r²SCAN predicts that InGa₂P₂Sb (P3m1, no. 156) has a D(E) averaged from about 0.4 eV below to about 0.4 eV above EF of 0.110 states/eV per atom. PBE predicts that iron (Fe) (Fd3̄m, no. 227) has a unit-cell parameter a of 6.636 Å, a mass per unit volume of 7.614 g/cm³, an average distance from each atom to its closest neighbor of 2.481 Å and a minimum interatomic distance of 2.346 Å. Experimentally, Fe (Im-3m) has a density of 7.874 g/cm³ (at STP). PET-OMAD-S (machine-learned potential) predicts that a neutral selenium vacancy in TaMoS₂Se₂ (P6̄m2, no. 187) (24-atom cell, from the pure elements) (remark: doubtful: it includes the strain energy of another functional's geometry) has a formation energy E_f of 2.55 eV. PBEsol predicts that iron at the titanium position in TiPN₃ (Amm2, no. 38) (1 in 6) (remark: doubtful: the moment doesn't fit the electron count, so bands are partly filled on this k-mesh) has a total magnetic moment per cell of 3.778 μB and a largest atomic spin magnetic moment of 2.753 μB. rev-vdW-DF2 predicts that the (11-20) surface of TaWN2 (P-6m2) (4.3 Å film) has a D(E) averaged from about 0.2 eV below to about 0.2 eV above EF of 0.808 states/eV per atom. PBEsol gives In₁₀Sb₃PAs₆ (P1, no. 1) a mixing energy relative to In₅P₂As₃ and In₅Sb₂As₃ in the C2 structure of 5.725 meV atom⁻¹. HSE06@PBE predicts that a (100)-oriented Al₅NP₄ surface (Imm2, no. 44) (5.6 Å film) has an IP of 5.85 eV. PBE predicts that a (100)-oriented ordered Si₁.₅Ge₀.₅C surface (Imm2, no. 44) (8.1 Å film) has a γ_surf of 1.36 J/m2.